Compound  Symmetry  Functional  Total magnetic moment per atom [μB/atom]
GeSb<sub>4</sub>S<sub>7</sub>  P-3m1  r2SCAN+rVV10  0.00
Zn<sub>4</sub>Se<sub>3</sub>S  P-43m  r2SCAN  0.00
CdHg<sub>2</sub>SeS<sub>2</sub>  Cmc2<sub>1</sub>  r2SCAN+rVV10  0.00
Nb<sub>12</sub>TlAs<sub>4</sub>Te<sub>12</sub>  Cm  r2SCAN+rVV10  0.00